Computed values

Formula, Space group, Case, Method, Volume [Å³ per atom]
In3BN2P2, P-4m2, -0.75% biaxial strain in the (001) plane, DFT (PBEsol), 16.4